Formula; Symmetry; Functional; Result
Sn2AgLiSe4; Fmm2; r2SCAN+rVV10; "nearest-neighbour bond length d(Li–Se) 2.54 Å; nearest-neighbour bond length d(Ag–Se) 2.66 Å; nearest-neighbour bond length d(Sn–Se) 2.66 Å"
Y4CuGa3; P4/mmm; r²SCAN; "real part of the dielectric function at 633 nm -0.43; imaginary part of the dielectric constant at a wavelength of 633 nm 25"